{"formula": "α-Si₃N₄", "sg": "P31c", "case": "K_Si center, on the 6c site with 4 N neighbours at a mean 1.74 Å", "xc": "r²SCAN", "remark": "this charge state isn't settled", "QTAIM charge of the K atom with the defect in the +1 charge state [e]": 0.77}